DFT results

Task: estimate the PET-OMat-S (machine-learned potential) result for IrSiP in Pmn2_1 ((010)-plane biaxial strain: +1.5%, cell clamped out of plane).
Answer: total energy per atom referenced to zero strain 8.629 meV per atom and average in-plane stress (tensile positive) 5.726 GPa

Q: What does GGA-PBEsol give for NiZr3O in Cmcm (+0.75% isotropic strain within the (010) plane)?
A: The total energy per atom referenced to zero strain is 1.561 meV per atom and the average in-plane stress (tensile positive) is 2.209 GPa.

Q: What does SevenNet-l3i5+D3(BJ) (machine-learned potential) give for Cd5BeS3Te3 in Cm (-3.6% biaxial strain in the (001) plane, other dimensions held)?
A: The total energy per atom referenced to zero strain is 26.48 meV per atom and the average in-plane stress (tensile positive) is -4.591 GPa.

Task: estimate the r2SCAN+SOC result for InPt2Y2 in P4/mbm ((001)-plane biaxial strain: +3%, cell clamped out of plane).
Answer: total energy per atom referenced to zero strain 27.29 meV per atom and average in-plane stress (tensile positive) 6.233 GPa

Q: What does PET-OMat-S (machine-learned potential) give for SrPb4Te5 in R-3m (-1.6% isotropic strain within the (0001) plane)?
A: The total energy per atom referenced to zero strain is 2.752 meV per atom and the average in-plane stress (tensile positive) is -0.771 GPa.

Q: What does rVV10 give for laitakarite (Bi4Se3) (-1% isotropic strain within the (10-10) plane)?
A: The total energy per atom referenced to zero strain is 1.005 meV per atom and the average in-plane stress (tensile positive) is -0.572 GPa.

Task: estimate the PET-OMAD-S (machine-learned potential) result for ordered Be2ZnSe2.5Te0.5 in P3m1 (+1% isotropic strain within the (0001) plane).
Answer: total energy per atom referenced to zero strain 1.785 meV per atom and average in-plane stress (tensile positive) 1.438 GPa

Task: estimate the SCAN+rVV10 result for rhombohedral BiBaO3 (ε_[0001] = -1%, uniaxial).
Answer: total energy per atom referenced to zero strain 0.736 meV per atom and uniaxial normal stress (compression negative) -1.327 GPa

Task: estimate the DFT-LDA result for Na2CO3 in P63/mmc (-1.5% biaxial strain in the (0001) plane, other dimensions held).
Answer: total energy per atom referenced to zero strain 3.161 meV per atom and average in-plane stress (tensile positive) -3.075 GPa

Task: estimate the GGA-PBEsol result for AlInS3 in R3c (+2% isotropic strain within the (0001) plane).
Answer: total energy per atom referenced to zero strain 8.463 meV per atom and average in-plane stress (tensile positive) 3.490 GPa

Task: estimate the PET-OMAD-S (machine-learned potential) result for ordered PbS0.25Se0.5Te0.25 in F222 (+1.5% isotropic strain within the (110) plane).
Answer: total energy per atom referenced to zero strain 3.234 meV per atom and average in-plane stress (tensile positive) 1.159 GPa

Task: estimate the EAM (force field) result for NiCo3Zr2 in R-3m (-0.75% isotropic strain within the (10-10) plane).
Answer: total energy per atom referenced to zero strain 1.269 meV per atom and average in-plane stress (tensile positive) -2.000 GPa

Q: What does SevenNet-l3i5 (machine-learned potential) give for tetragonal WO3 in P4/ncc (+1.2% uniaxial strain along [100])?
A: The total energy per atom referenced to zero strain is 0.848 meV per atom and the uniaxial normal stress (compression negative) is 1.723 GPa.

Q: What does MACE-MPA-0+D3(BJ) (machine-learned potential) give for Ga7AlTe3Se5 in P3m1 (+1.5% biaxial strain in the (0001) plane)?
A: The total energy per atom referenced to zero strain is 3.053 meV per atom and the average in-plane stress (tensile positive) is 1.217 GPa.

Q: What does GAM give for Bi2TeO6 in Cmce (-2% isotropic strain within the (100) plane)?
A: The total energy per atom referenced to zero strain is 8.641 meV per atom and the average in-plane stress (tensile positive) is -4.611 GPa.

Q: What does PET-OMat-S (machine-learned potential) give for V5Ge3 in P63/mcm (-1% uniaxial strain along [1-100])?
A: The total energy per atom referenced to zero strain is 0.493 meV per atom and the uniaxial normal stress (compression negative) is -1.218 GPa.

Q: What does r²SCAN give for Ga2Ti2Fe in P4/mbm (-1.5% isotropic strain within the (001) plane) (remark: doubtful)?
A: The total energy per atom referenced to zero strain is 4.520 meV per atom and the average in-plane stress (tensile positive) is -3.041 GPa.

Task: estimate the PET-OMat-S (machine-learned potential) result for CoRu3NbTa3 in Amm2 (+3% shear deformation between [100] and [001]).
Answer: total energy per atom referenced to zero strain 2.274 meV per atom and σ_shear 1.525 GPa

Task: estimate the MACE-MPA-0 (machine-learned potential) result for TiZrThO6 in Cm (ε_[100] = +0.8%, uniaxial).
Answer: total energy per atom referenced to zero strain 0.374 meV per atom and uniaxial normal stress (compression negative) 1.080 GPa

Task: estimate the HISS result for VNa2S2F in C2/m (+3.38% shear deformation between [010] and [100]).
Answer: total energy per atom referenced to zero strain 2.393 meV per atom and σ_shear 1.377 GPa

Q: What does PET-OMat-S (machine-learned potential) give for A15 Nb3Si in Pm-3n (+2.4% biaxial strain in the (111) plane, other dimensions held)?
A: The total energy per atom referenced to zero strain is 21.90 meV per atom and the average in-plane stress (tensile positive) is 8.179 GPa.

Q: What does GGA-PBEsol give for KBe2F5 in C2 (+1% uniaxial strain along [001], other dimensions held)?
A: The total energy per atom referenced to zero strain is -0.121 meV per atom and the uniaxial normal stress (compression negative) is 0.233 GPa.

Q: What does CHGNet 0.3.0 (machine-learned potential) give for Fe2PtNi5 in Cmmm (+0.5% biaxial strain in the (001) plane)?
A: The total energy per atom referenced to zero strain is 0.163 meV per atom and the average in-plane stress (tensile positive) is 0.405 GPa.

Q: What does PET-OMAD-S+D3(BJ) (machine-learned potential) give for RuO4 in C2/c ((100)-plane biaxial strain: -3%, cell clamped out of plane)?
A: The total energy per atom referenced to zero strain is 2.733 meV per atom and the average in-plane stress (tensile positive) is -1.083 GPa.

Task: estimate the GGA-PBEsol result for ordered Rb0.5K0.5Br0.5I0.5 in P4/mmm ((110)-plane biaxial strain: +1.6%, cell clamped out of plane).
Answer: total energy per atom referenced to zero strain 2.015 meV per atom and average in-plane stress (tensile positive) 0.482 GPa

Task: estimate the rev-vdW-DF2 result for PdTeI2 in P2_1/m (+0.75% shear deformation between [100] and [010]).
Answer: total energy per atom referenced to zero strain 0.091 meV per atom and σ_shear 0.128 GPa

Task: estimate the MACE-MPA-0 (machine-learned potential) result for Fe2Ni in Immm (+1% biaxial strain in the (010) plane).
Answer: total energy per atom referenced to zero strain 0.710 meV per atom and average in-plane stress (tensile positive) 0.891 GPa

Task: estimate the bond-order (force field) result for ordered CdSe0.5Te0.5 in P3m1 (+3% isotropic strain within the (11-20) plane).
Answer: total energy per atom referenced to zero strain 11.78 meV per atom and average in-plane stress (tensile positive) 2.051 GPa

Q: What does r²SCAN give for ZnBa2O3 in Immm (ε_[100] = +2%, uniaxial)?
A: The total energy per atom referenced to zero strain is 1.849 meV per atom and the uniaxial normal stress (compression negative) is 1.850 GPa.

Q: What does PET-OMAD-S (machine-learned potential) give for Pt4Mg2B in Cmmm (-1% isotropic strain within the (001) plane)?
A: The total energy per atom referenced to zero strain is 3.243 meV per atom and the average in-plane stress (tensile positive) is -3.604 GPa.

Task: estimate the EAM (force field) result for Ti2Ag in I4/mmm (-2.25% uniaxial strain along [001]).
Answer: total energy per atom referenced to zero strain 1.378 meV per atom and uniaxial normal stress (compression negative) -0.951 GPa

Q: What does BEEF-vdW give for Bi2CN2O2 in P-3m1 (+1.2% isotropic strain within the (10-10) plane)?
A: The total energy per atom referenced to zero strain is 1.819 meV per atom and the average in-plane stress (tensile positive) is 1.606 GPa.